Computed values

B2GP-PLYP-D3(BJ)//ωB97X-D3(BJ) gives the gas-phase dissociative ionization e⁻ + ZnEt2(SMe2) → ZnEt(SMe2)⁺ + C2H5 + 2 e⁻ (remark: not checked against measurements) a thermochemical onset at 0 K of 7.73 eV.